First-principles data

[r2SCAN with semicore states] amorphous InGaZnO4 of low density (5.53 g/cm³), O atom (bonded to 2 In, 1 Ga and 1 Zn at 1.87 to 2.53 Å), defect-free, quenched sample 4 (remark: such values missed their lab check; a learned potential made the glass): ¹⁷O quadrupole coupling constant (C_Q) = 3.84 MHz